In on Hf's site next to a vacancy of O in monoclinic HfO2 (P21/c) (in its lowest form at each charge) was studied in DFT-HSE06 (remark: the supercell may bias an open shell's anisotropy; not checked against measurements), where its lowest principal value of the elastic dipole (positive if it expands the crystal) (charge +2, Fermi level at the valence band top) equals 1.0 eV, its middle principal value of the elastic dipole (positive if it expands the crystal) (charge +2, Fermi level at the valence band top) equals 3.1 eV and its highest principal value of the elastic dipole (positive if it expands the crystal) (charge +2, Fermi level at the valence band top) equals 7.3 eV.
The reaction Si-O + NH3 → Si-NH2 + H-O of one molecule with one Si-O bond in compacted SiO2 glass (a single 1.63 Å bond, picked for its low product energy, between the attacked Si (bound to 4 O) and the leaving O (bound to 2 Si, bond angle 138°)) was studied in PBE0-D3(BJ) on r²SCAN+rVV10 geometries (remark: the same calculation in r2SCAN+rVV10 missed its lab check on reaction energies; the glass is a bond-switching model; other bonds change too), where its reaction energy (from the free gas and the empty glass, negative if favourable) equals -0.38 eV.
A Zn atom (with a share of the trapped electrons; neighbours O at 1.91, 1.99 and 2.16 Å; nearest metal Ga at 2.34 Å; 2.56 Å from the defect) at interstitial H (charge -1; as a hydroxyl; nearest metals Zn at 2.5 Å, Ga at 2.5 Å, Zn at 2.6 Å, Ga at 2.8 Å and Ga at 3.0 Å) in amorphous Ga-Zn oxide (Ga:Zn = 5:1) was studied in LAK on r²SCAN geometries (remark: such values missed their lab check; a learned potential made the glass; metals trap two of the electrons; the sign means little, as η is near 1), where its quadrupole coupling C_Q of ⁶⁷Zn equals -27.6 MHz and its field-gradient asymmetry η equals 0.94.
The band of the bend of GeH bonded to Ge and two Si (2 modes per cell) at the reacting site before the step Br* + H* → HBr(g) (at two bonded surface atoms (Ge-Br and Ge-H)) on otherwise hydrogen-terminated Si(110) surface (1.3 nm² surface cell) was studied in DFT-PBEsol (remark: not checked against measurements; rough, from few k-points), where its infrared intensity (per cell, summed over both in-plane directions) equals 490 km/mol.
Within binary-encounter-Bethe (BEB) theory on G0W0 levels//ωB97X-D3(BJ), gaseous nacnac (name: the neutral radical of the N,N'-dimethyl-2,4-pentanediiminato ligand) (remark: not checked against measurements) is found to have a total electron-impact ionization cross section at 50 eV of 22.1 Å², a total electron-impact ionization cross section at 70 eV of 23.4 Å², a total electron-impact ionization cross section at 100 eV of 22.8 Å², a total electron-impact ionization cross section at 200 eV of 18.1 Å², a total electron-impact ionization cross section at 500 eV of 10.6 Å² and a total electron-impact ionization cross section at 1000 eV of 6.42 Å².
A Sc–F defect pair (ScGa–FN) in α-gallium nitride (charge +2, Cs symmetry, atom: the defect's F, with 1 Sc and 3 Ga as neighbours) was studied in DFT-r2SCAN, where its single-atom (Einstein) wavenumber (stiffest axis, with all other atoms held) equals 366 cm-1, its single-atom (Einstein) wavenumber (middle axis, with all other atoms held) equals 233 cm-1 and its single-atom (Einstein) wavenumber (softest axis, with all other atoms held) equals 219 cm-1.
the reaction Ru(hfac)2(CO)2* → Ru(CF3C(O)CC(CF3)O)(hfac)(CO)2* + H* on Ru(0001) precovered with 3.8 NH per nm² (1.59 nm² cell, hfac: hexafluoroacetylacetonate) was studied in harmonic transition-state theory on RPBE//rev-vdW-DF2 (remark: any barrier to entering the layer is left out; may be too fast, as any rise to the separated fragments isn't counted), where its log10 of the reaction probability per collision from the gas (300 °C, if the layer doesn't block it) equals -33.0.